{"compound": "B4AsBi3", "space_group": "I-42m", "method": "PBEsol", "hole effective mass m_h* harmonically averaged over directions [mₑ]": 0.153, "arithmetic mean of the Voigt and Reuss shear moduli [GPa]": 75.49, "VRH Young's modulus [GPa]": 178.6, "c11 [GPa]": 169.8, "c12 [GPa]": 54.77, "c13 [GPa]": 56.81}
{"compound": "CuScGeS4", "space_group": "No. 82", "method": "PBEsol", "hole effective mass m_h* harmonically averaged over directions [mₑ]": 2.276, "arithmetic mean of the Voigt and Reuss shear moduli [GPa]": 10.49, "VRH Young's modulus [GPa]": 28.83, "c11 [GPa]": 49.97, "c12 [GPa]": 23.83}